DFT results

| crystal | symmetry | system | theory | remark | N(E) within ~0.2 eV of E$_F$ [states/eV per atom] |
|---|---|---|---|---|---|
| Li$_3$InGa intermetallic | R3m | (11-20)-oriented surface, t$_{film}$ = 11.5 Å | RPBE | doubtful | 0.313 |
| hafnium molybdenum nitride HfMoN$_2$ | P-6m2 | (11-20)-oriented surface, t$_{film}$ = 4.4 Å | PBE | - | 0.651 |
| Pt2GeSi | P21/m | (010) surface, 3.7 Å film | PBE | - | 0.578 |
| titanium tantalum silicide TiTaSi$_4$ | P2$_1$/m | (010)-oriented surface, t$_{film}$ = 3.6 Å | LDA | - | 0.594 |